DFT results

Task: estimate the mBEEF result for Sn_Zr in a sheet of ordered Hf0.6Zr0.4Se2 (1 out of 4).
Answer: EA 5.68 eV

Task: estimate the r2SCAN+rVV10 result for the (100) surface of KNaCdSnS4 [I-4] (17.4 Å film).
Answer: EA 4.03 eV

Q: What does HSE give for a (11-20)-oriented Cl1 Co1 H1 O1 surface [P63mc] (t_film = 8.2 Å)?
A: The EA is 3.29 eV.

Task: estimate the HISS result for the (11-20) surface of Cd2HgSSe2 [P3m1] (8.5 Å film).
Answer: EA 4.21 eV

Task: estimate the HISS result for the (11-20) surface of SrPdF6 [R-3m] (14.5 Å film).
Answer: EA 6.09 eV

Task: estimate the GGA-PBEsol result for the (001) surface of NaSnF2Br [P21/m] (7.7 Å film).
Answer: EA 2.22 eV

Q: What does GGA-PBEsol give for a (110)-oriented ordered Cd0.5Zn0.5S surface [Pmn21] (t_film = 6.8 Å)?
A: The EA is 4.06 eV.

Task: estimate the GGA-PBEsol result for a (11-20)-oriented Bi1 Ga1 O6 Te1 surface [P312] (t_film = 10.4 Å).
Answer: EA 5.07 eV